{"formula": "4H-SiC", "case": "substitutional vanadium impurity at the C site, 4H polytype, quasi-cubic (k) C site, neutral, 3 unpaired electrons, V relaxed off the site, like an interstitial beside a vacancy", "xc": "r2SCAN meta-GGA", "4th shortest V···Si contact distance among Si atoms adjacent to V or to its initial position [Å]": 2.82, "longitudinal spring constant between vanadium and its 4th nearest silicon atom among the neighbors of its relaxed and initial positions [eV/Å²]": -0.6}